Simulation summary

crystal; case; method; remark; result
hydroxylated monoclinic HfO2(-111) with 2.3×10¹⁴ cm⁻² terminal and 2.3×10¹⁴ cm⁻² bridging OH groups; "reaction O-H* + O-Hf(NMe2)3* → (O)2Hf(NMe2)2* + HNMe2 (later ligand exchange; following O-H* + Hf(NMe2)4 → O-Hf(NMe2)3* + HNMe2; the grafted Hf is bonded to two O of the surface), 1.31 nm² supercell"; ωB97M-V//r2SCAN+rVV10; "r2SCAN+rVV10 missed its lab check on barriers; the path ends above the lowest product, and the step's own rise may be far lower"; overall barrier height, largest energy difference between any state and a later, higher one, counting desorption 1.97 eV
step RuCl4* → RuCl3* + Cl* on H-precovered CsCl-type RuSi(110) (Ru/Si termination, 12.3 H nm⁻²); supercell area of 0.97 nm²; optB88-vdW//rev-vdW-DF2; "the same calculation in rev-vdW-DF2 missed its lab check on clean surfaces' barriers; the saddle has no imaginary mode on a rigid slab; the layer rearranges into a higher form than its reference, and a lower one may exist"; "ETS relative to the gas-phase reactant -1.71 eV; ΔETS relative to the clean surface (gas-phase reference for both) 2.16 eV"